Calculated properties

CGaSc3 (P63/mmc), keeping the Sc3GaO lattice / HSE06 (remark: doubtful) / density of states within about 0.2 eV of the Fermi energy: 0.151 states/eV per atom
Pb5SrTe6 (C2/m), 1.5 GPa / HSE06 / a-axis length: 7.937 angstrom / b lattice parameter: 13.74 angstrom / lattice parameter c: 7.935 angstrom / volumetric mass density: 7.687 g/cm^3 / average nearest-neighbour interatomic distance: 3.221 angstrom